Au1 Ca1 Sb1, thin film exposing the (10-10) face, approximately 8 Å thick, with Ag on the outermost Au sites
functional: HSE
calculated energy band gap: 0.5 eV